First-principles data

With r²SCAN, we obtain for the 28 In atoms in a-In–Ga–Zn–O with cation ratio In:Ga:Zn = 2:2:1 (quenched, defect-free, sample ID 1) (remark: not checked against measurements; a learned potential made the glass) a site-averaged In 1s binding energy shift ΔEB neglecting final-state effects for the 12 atoms with a first coordination shell of 5 O, relative to the overall In average of -0.01 eV and a site-averaged In 1s binding energy shift ΔEB neglecting final-state effects for the 15 atoms with a first coordination shell of 6 O, relative to the overall In average of -0.01 eV.
With r²SCAN, we obtain for the 18 In atoms in a-In–Ga–Zn–O with cation ratio In:Ga:Zn = 1:1:2 (quenched, defect-free, sample ID 4) (remark: not checked against measurements; a learned potential made the glass) a site-averaged In 1s binding energy shift ΔEB neglecting final-state effects for the 7 atoms with a first coordination shell of 5 O, relative to the overall In average of 0.03 eV and a site-averaged In 1s binding energy shift ΔEB neglecting final-state effects for the 9 atoms with a first coordination shell of 6 O, relative to the overall In average of -0.15 eV.
With r²SCAN, we obtain for the 24 In atoms in a-InGaZnO4 (cooling rate 3 K/ps) (quenched, defect-free, sample ID 1) (remark: not checked against measurements; a learned potential made the glass) a site-averaged In 1s binding energy shift ΔEB neglecting final-state effects for the 11 atoms with a first coordination shell of 5 O, relative to the overall In average of 0.09 eV and a site-averaged In 1s binding energy shift ΔEB neglecting final-state effects for the 12 atoms with a first coordination shell of 6 O, relative to the overall In average of -0.14 eV.
Calculations on the 40 In atoms in a-In–Ga–Zn–O with cation ratio In:Ga:Zn = 5:1:3 (quenched, defect-free, sample ID 4) with r²SCAN (remark: not checked against measurements; a learned potential made the glass) yield a site-averaged In 1s binding energy shift ΔEB neglecting final-state effects for the 18 atoms with a first coordination shell of 5 O, relative to the overall In average of 0.10 eV and a site-averaged In 1s binding energy shift ΔEB neglecting final-state effects for the 22 atoms with a first coordination shell of 6 O, relative to the overall In average of -0.08 eV.